Computed values

Q: What does RPBE give for a single Mo adatom at a B step (with a triangular microfacet) of Ti(0001) (remark: the same calculation in r2SCAN+rVV10 missed its lab check on barriers; the adatom is metastable, as it's lower once it enters or rearranges the surface; it may sink or react before it hops; the program warned about an electronic state)?
A: The step-descent barrier by hopping, from the upper step edge is 1.785 eV and the ΔEES for the hopping mechanism, ETS(descent) − ETS(terrace) is 0.867 eV.